Sr2MgPd3As4 (space group P-4m2) by r²SCAN => volume 20.6 Å³ per atom
V5Ru6Pd (space group No. 71) by r²SCAN => mean Bader basin volume (V) 9.2 Å³, mean Bader basin volume (Ru) 16.9 Å³, mean Bader basin volume (Pd) 15.4 Å³
RuIrO4 (space group I41md) by r²SCAN => permittivity at 633 nm (ε1) -1.9, permittivity at 633 nm (ε2) 6.7
TaZnAl (space group Imma) by r²SCAN => calculated band gap 0.00 eV
K2HgPdF6 (space group No. 14) by r²SCAN => electrons per atom (filled shells, K 3p) 6.0, band centre from the valence band top (filled shells, K 3p) -11.46 eV, electrons per atom (filled shells, Hg 5d) 9.8, band centre from the valence band top (filled shells, Hg 5d) -5.06 eV, electrons per atom (filled shells, Pd 4d) 8.4, band centre from the valence band top (filled shells, Pd 4d) -1.04 eV
Fe3Rh12Ir (space group No. 123) by r²SCAN => calculated band gap 0.00 eV
YPuO2Te (space group No. 107) by r²SCAN => other spins edge below the valence band top 1.02 eV, other spins edge above the conduction band bottom 0.90 eV
PtCrTe4 (space group P2/m) by r2SCAN+rVV10 => resistivity times mean free path along worst axis 46.5 ×10⁻¹⁶ Ω m²